Formula	Space group	Case	Functional	Remark	γ<sub>surf</sub> [J/m²]
AgZn2Ga	P4/mmm	(110) surface, 7.2 Å film	HSE	doubtful: it includes the strain energy of another functional's geometry	0.41
tetragonal ZrTiO<sub>4</sub>	P-42<sub>1</sub>m	(1 0 0) slab, t<sub>film</sub> = 7.1 Å	HSE	doubtful: it includes the strain energy of another functional's geometry	1.01
monoclinic BaPt<sub>2</sub>GeBi	P2<sub>1</sub>/m	(1 0 0) slab, t<sub>film</sub> = 9.5 Å	HSE	doubtful: it includes the strain energy of another functional's geometry	0.63
monoclinic MgCdSSe	Cm	(0 1 0) slab, t<sub>film</sub> = 10.4 Å	r²SCAN	-	0.46
tetragonal Mg<sub>2</sub>AgAlS<sub>4</sub>	I-42m	(1 0 0) slab, t<sub>film</sub> = 5.7 Å	HSE	-	0.84
orthorhombic Au<sub>3</sub>Cu<sub>2</sub>In	Cmmm	(0 1 0) slab, t<sub>film</sub> = 19.4 Å	r²SCAN	-	0.82
rhombohedral SrAu<sub>2</sub>Cu	R-3m	(10-10) slab, t<sub>film</sub> = 3.8 Å	r²SCAN	-	1.02
orthorhombic AgInSe<sub>2</sub>	-	(0 1 0) slab, t<sub>film</sub> = 4.3 Å	GGA-PBEsol	-	0.30